DFT results

detailed balance with unit sticking on r2SCAN+rVV10//rev-vdW-DF2 gives CH3NCH2 adsorbed at the Si-terminated (011) face of MnP-structured RhSi, with axes b < a < c (remark: the same calculation in rev-vdW-DF2 missed its lab check on binding energies) a log10 of the desorption rate constant in s⁻¹ at 200 °C of 0.1, a log10 of the desorption rate constant in s⁻¹ at 300 °C of 2.9 and a log10 of the desorption rate constant in s⁻¹ at 400 °C of 4.9. detailed balance with unit sticking on optB88-vdW//rev-vdW-DF2 predicts that CH3Cl adsorbed on Si-terminated IrSi(011) (axes b < a < c) (remark: the same calculation in rev-vdW-DF2 missed its lab check on binding energies) has a log10 of the desorption rate constant in s⁻¹ at 200 °C of 10.2, a log10 of the desorption rate constant in s⁻¹ at 300 °C of 10.9 and a log10 of the desorption rate constant in s⁻¹ at 400 °C of 11.4. detailed balance with unit sticking on optB88-vdW//rev-vdW-DF2 gives Al(N(CH3)2)2Cl adsorbed on Al-terminated RuAl(100) (remark: the same calculation in rev-vdW-DF2 missed its lab check on binding energies) a log10 of the desorption rate constant in s⁻¹ at 200 °C of -13.7, a log10 of the desorption rate constant in s⁻¹ at 300 °C of -7.8 and a log10 of the desorption rate constant in s⁻¹ at 400 °C of -3.7. detailed balance with unit sticking on r2SCAN+rVV10//rev-vdW-DF2 gives Al(CH3)F2 adsorbed on the Al/Co termination of CoAl(110) (remark: the same calculation in rev-vdW-DF2 missed its lab check on binding energies; some starts fell apart, so it may be short-lived; the slab's lower magnetic state isn't used) a log10 of the desorption rate constant in s⁻¹ at 200 °C of -1.6, a log10 of the desorption rate constant in s⁻¹ at 300 °C of 1.7 and a log10 of the desorption rate constant in s⁻¹ at 400 °C of 4.0. detailed balance with unit sticking on RPBE//rev-vdW-DF2 predicts that AlHCl2_ads on iridium (111) (remark: the same calculation in rev-vdW-DF2 missed its lab check on binding energies; a bond is so stretched that an adsorbate may be little more than its pieces) has a log10 of the desorption rate constant in s⁻¹ at 200 °C of -5.1, a log10 of the desorption rate constant in s⁻¹ at 300 °C of -1.3 and a log10 of the desorption rate constant in s⁻¹ at 400 °C of 1.4. detailed balance with unit sticking on rev-vdW-DF2 gives CoCl2_ads on cobalt (0001) (remark: this method missed its lab check on binding energies) a log10 of the desorption rate constant in s⁻¹ at 200 °C of -18.4, a log10 of the desorption rate constant in s⁻¹ at 300 °C of -12.3 and a log10 of the desorption rate constant in s⁻¹ at 400 °C of -8.0. detailed balance with unit sticking on RPBE//rev-vdW-DF2 predicts that Mo(CO)6* on the Mo/N-terminated β-Mo2N(001) surface (remark: the same calculation in rev-vdW-DF2 missed its lab check on binding energies) has a log10 of the desorption rate constant in s⁻¹ at 200 °C of 9.7, a log10 of the desorption rate constant in s⁻¹ at 300 °C of 11.5 and a log10 of the desorption rate constant in s⁻¹ at 400 °C of 12.6. detailed balance with unit sticking on rev-vdW-DF2 predicts that AlH2(N(CH3)2) on IrAl(110) terminated by both Al and Ir (remark: this method missed its lab check on binding energies; a bond is so stretched that an adsorbate may be little more than its pieces) has a log10 of the desorption rate constant in s⁻¹ at 200 °C of -21.4, a log10 of the desorption rate constant in s⁻¹ at 300 °C of -14.8 and a log10 of the desorption rate constant in s⁻¹ at 400 °C of -10.2. detailed balance with unit sticking on rev-vdW-DF2 predicts that SiI4 on the Si-terminated (111) surface of C54-phase TiSi2 (remark: this method missed its lab check on binding energies) has a log10 of the desorption rate constant in s⁻¹ at 200 °C of 9.2, a log10 of the desorption rate constant in s⁻¹ at 300 °C of 10.4 and a log10 of the desorption rate constant in s⁻¹ at 400 °C of 11.3. detailed balance with unit sticking on RPBE//rev-vdW-DF2 gives AlHBr2 adsorbed on W(110) (remark: the same calculation in rev-vdW-DF2 missed its lab check on binding energies; some starts fell apart, so it may be short-lived) a log10 of the desorption rate constant in s⁻¹ at 200 °C of -3.7, a log10 of the desorption rate constant in s⁻¹ at 300 °C of -0.1 and a log10 of the desorption rate constant in s⁻¹ at 400 °C of 2.4. detailed balance with unit sticking on RPBE//rev-vdW-DF2 predicts that TaCl4 on the Si-terminated (10-12) surface of TaSi2 (remark: the same calculation in rev-vdW-DF2 missed its lab check on binding energies; some starts fell apart, so it may be short-lived) has a log10 of the desorption rate constant in s⁻¹ at 200 °C of 9.3, a log10 of the desorption rate constant in s⁻¹ at 300 °C of 10.8 and a log10 of the desorption rate constant in s⁻¹ at 400 °C of 11.9. detailed balance with unit sticking on rev-vdW-DF2 predicts that Al(CH3)2Br adsorbed on the Al/Sc termination of Al3Sc(111) (remark: this method missed its lab check on binding energies; some starts fell apart, so it may be short-lived) has a log10 of the desorption rate constant in s⁻¹ at 200 °C of 2.5, a log10 of the desorption rate constant in s⁻¹ at 300 °C of 5.1 and a log10 of the desorption rate constant in s⁻¹ at 400 °C of 6.8. detailed balance with unit sticking on optB88-vdW//rev-vdW-DF2 predicts that Al(CH3CH(CH2)CH3)2Cl(ads) on Al3Ta(110) (Al termination) (remark: the same calculation in rev-vdW-DF2 missed its lab check on binding energies; a pose with a barely broken bond is lower; some starts fell apart, so it may be short-lived) has a log10 of the desorption rate constant in s⁻¹ at 200 °C of 0.3, a log10 of the desorption rate constant in s⁻¹ at 300 °C of 3.5 and a log10 of the desorption rate constant in s⁻¹ at 400 °C of 5.7. detailed balance with unit sticking on rev-vdW-DF2 gives CH3CH2CH3_ads on ruthenium (0001) (remark: this method missed its lab check on binding energies) a log10 of the desorption rate constant in s⁻¹ at 200 °C of 11.1, a log10 of the desorption rate constant in s⁻¹ at 300 °C of 11.7 and a log10 of the desorption rate constant in s⁻¹ at 400 °C of 12.1. detailed balance with unit sticking on rev-vdW-DF2 gives CH3CCH_ads on rhodium (111) (remark: this method missed its lab check on binding energies) a log10 of the desorption rate constant in s⁻¹ at 200 °C of -12.3, a log10 of the desorption rate constant in s⁻¹ at 300 °C of -7.2 and a log10 of the desorption rate constant in s⁻¹ at 400 °C of -3.6. detailed balance with unit sticking on r2SCAN+rVV10//rev-vdW-DF2 gives SiI2 adsorbed on Ru/Si-terminated CsCl-type RuSi(110) (remark: the same calculation in rev-vdW-DF2 missed its lab check on binding energies; some starts fell apart, so it may be short-lived) a log10 of the desorption rate constant in s⁻¹ at 200 °C of -13.2, a log10 of the desorption rate constant in s⁻¹ at 300 °C of -8.0 and a log10 of the desorption rate constant in s⁻¹ at 400 °C of -4.3. detailed balance with unit sticking on optB88-vdW//rev-vdW-DF2 gives Si2H6_ads on molybdenum (111) (remark: the same calculation in rev-vdW-DF2 missed its lab check on binding energies; some starts fell apart, so it may be short-lived) a log10 of the desorption rate constant in s⁻¹ at 200 °C of -3.2, a log10 of the desorption rate constant in s⁻¹ at 300 °C of 0.3 and a log10 of the desorption rate constant in s⁻¹ at 400 °C of 2.7. detailed balance with unit sticking on RPBE//rev-vdW-DF2 gives atomic Br adsorbed on Si-terminated hexagonal MoSi2(10-11) (remark: the same calculation in rev-vdW-DF2 missed its lab check on binding energies; the surface itself rearranges) a log10 of the desorption rate constant in s⁻¹ at 200 °C of -12.2, a log10 of the desorption rate constant in s⁻¹ at 300 °C of -7.6 and a log10 of the desorption rate constant in s⁻¹ at 400 °C of -4.3. detailed balance with unit sticking on optB88-vdW//rev-vdW-DF2 predicts that CH3_ads on copper (111) (remark: the same calculation in rev-vdW-DF2 missed its lab check on binding energies) has a log10 of the desorption rate constant in s⁻¹ at 200 °C of 0.6, a log10 of the desorption rate constant in s⁻¹ at 300 °C of 3.3 and a log10 of the desorption rate constant in s⁻¹ at 400 °C of 5.1. detailed balance with unit sticking on optB88-vdW//rev-vdW-DF2 predicts that CH3OH adsorbed on Si-terminated PtSi(011) (axes b < a < c) (remark: the same calculation in rev-vdW-DF2 missed its lab check on binding energies) has a log10 of the desorption rate constant in s⁻¹ at 200 °C of 8.4, a log10 of the desorption rate constant in s⁻¹ at 300 °C of 9.7 and a log10 of the desorption rate constant in s⁻¹ at 400 °C of 10.6. detailed balance with unit sticking on rev-vdW-DF2 predicts that CH3NCH2 adsorbed on the N/Ti termination of TiN(100) (remark: this method missed its lab check on binding energies) has a log10 of the desorption rate constant in s⁻¹ at 200 °C of 6.4, a log10 of the desorption rate constant in s⁻¹ at 300 °C of 8.1 and a log10 of the desorption rate constant in s⁻¹ at 400 °C of 9.3. detailed balance with unit sticking on rev-vdW-DF2 predicts that Al(C2H5)2F adsorbed on the Al/Rh termination of RhAl(110) (remark: this method missed its lab check on binding energies) has a log10 of the desorption rate constant in s⁻¹ at 200 °C of -0.5, a log10 of the desorption rate constant in s⁻¹ at 300 °C of 2.9 and a log10 of the desorption rate constant in s⁻¹ at 400 °C of 5.2. detailed balance with unit sticking on optB88-vdW//rev-vdW-DF2 predicts that Al(N(CH3)2)Cl2(ads) on Al3Ti(110) with outermost Al layer (remark: the same calculation in rev-vdW-DF2 missed its lab check on binding energies) has a log10 of the desorption rate constant in s⁻¹ at 200 °C of -7.4, a log10 of the desorption rate constant in s⁻¹ at 300 °C of -3.0 and a log10 of the desorption rate constant in s⁻¹ at 400 °C of 0.1. detailed balance with unit sticking on r2SCAN+rVV10//rev-vdW-DF2 gives Co(iPr-amd)2 adsorbed on Co/Si-terminated CoSi2(110) (iPr-amd: N,N'-diisopropylacetamidinate) (remark: the same calculation in rev-vdW-DF2 missed its lab check on binding energies; may be bound too weakly, as this method favours another spin) a log10 of the desorption rate constant in s⁻¹ at 200 °C of -2.1, a log10 of the desorption rate constant in s⁻¹ at 300 °C of 2.2 and a log10 of the desorption rate constant in s⁻¹ at 400 °C of 5.2.